Compound  Case  Method  Remark  Result
reconstructed α-cristobalite SiO2(101) with NH2, after adsorbing 2.5 HF per nm²  1.63 nm² cell  r2SCAN+rVV10  the surface is metastable, as it has a lower form  Q_Bader (mean, before modification) of surface Si that ends up bonded to 1 added F 3.33 e; mean net atomic charge (Bader) after modification, surface Si with 1 added F neighbours 3.37 e; d_bb(Si–O), mean over intact back bonds, before modification, surface Si bonded to 1 added F 1.623 Å; avg. Si-O back bond length, modified surface, intact bonds, surface Si with 1 added F 1.607 Å
clean TiN(100) after replacing N with 2 O at 8.4 nm⁻²  recoil ejection of TiO from the surface, kick along the outward normal to the group TiO as a whole with ligands that it shared with its neighbours, which has 3 Ti-O and 1 O-Ti bonds to the surface and whose Ti lies 0.61 Å below the highest atom, 0.71 nm² cell at 0 K, one trajectory after a recoil of 13.89 eV  r2SCAN molecular dynamics  -  magnetization integrated over the atomic spheres of the TiO at 8.35 fs 0.00 μ_B; magnetization integrated over the atomic spheres of the TiO at 17.56 fs 0.72 μ_B; magnetization integrated over the atomic spheres of the TiO at 27.3 fs 0.84 μ_B; magnetization integrated over the atomic spheres of the TiO at 37.92 fs 0.90 μ_B; magnetization integrated over the atomic spheres of the TiO at 52.74 fs 1.10 μ_B; magnetization integrated over the atomic spheres of the TiO at 68.64 fs 1.24 μ_B
hydroxylated Al2O3(0001) of the α phase, with 15.3 bridging OH groups per nm²  reaction O-Al(OMe)2* + H2O → O-Al(OH)(OMe)* + MeOH (co-reactant's ligand exchange; following O-H* + Al(OMe)3 → O-Al(OMe)2* + MeOH; the grafted Al is bonded to one O and two OH of the surface), 1.37 nm² cell  r2SCAN+rVV10  -  TS bond length of the new H-O bond 1.16 Å; TS bond length of the new Al-O bond 1.93 Å; saddle-point distance R(O···H) of the bond broken in the reaction 1.28 Å; saddle-point distance R(Al···O) of the bond broken in the reaction 2.01 Å; lower limit for the imaginary reaction-coordinate frequency of the activated complex 640 cm-1
polar Pca2_1 ZrO2(111) slab between the (0001) faces of two ruthenium electrodes shorted together  6 cation planes thick, hcp Ru strained to fit the film, abrupt single-domain model, polarization counted from cubic fluorite, with 1/2 O added for each outermost cation at its top interface, at the bottom electrode  TASK on r2SCAN+rVV10 geometries  the same calculation in r2SCAN+rVV10 missed its lab check; includes any change in the interface's bonding  change in the interfacial barrier E_C − E_F on ferroelectric switching (P away from minus toward the electrode) -0.22 eV
reaction Mo((CH3)3CN)2Cl2* → Mo((CH3)3CN)2Cl* + Cl* on Mo(110) precovered with 6.8 Cl per nm²  1.75 nm² cell  harmonic transition-state theory on r2SCAN+rVV10//rev-vdW-DF2  the same calculation in rev-vdW-DF2 missed its lab check on clean surfaces' barriers; an earlier saddle may be higher; may be too fast, as any rise to the separated fragments isn't counted  log10(reaction probability per collision from the gas) at 300 °C, site blocking by the layer ignored 0.0
hydroxylated wurtzite ZnO(0001), with 5.6 bridging OH per nm²  surface O atom (bonded to H and Zn, and to Zn of the adsorbate; donating an H bond to O; 0.7 Å above the adsorbate-free surface's top heavy atom) beside the adsorbed product of the step O-ZnMe* + H2O → O-Zn(OH)* + CH4 (earlier: ZnMe2 binds at O-H and loses Me as CH4), coverage 0.92 per nm²  r2SCAN+rVV10  the slab has an unscreened polarization field; the product may have lower forms  internuclear distance of the oxygen-hydrogen bond 0.97 Å; internuclear distance of the oxygen-zinc bond 2.02 Å; O(surface)-Zn(adsorbate) bond distance 1.92 Å; H···O distance as donor D in D–H···O 2.13 Å
m-HfO2  La_{Hf}-W_{Hf}, charge -2, spin 3/2, about C1 symmetry, nucleus: W with 6 O at 2.03 to 2.20 Å, part of the defect and with the most spin  PBEsol on HSE06 geometries  transition-metal guests' couplings missed their lab check; much of the isotropic part may be the PAW potential's error; the PAW potential made test molecules' isotropic parts too large; the orbital term is left out, and may be large; the isotropic part lacks core polarization  tungsten-183 isotropic HFCC -96.4 MHz
gaseous B(CH2CH3)2(CH3)  -  ωB97X-D3(BJ)  -  permanent dipole moment 0.02 D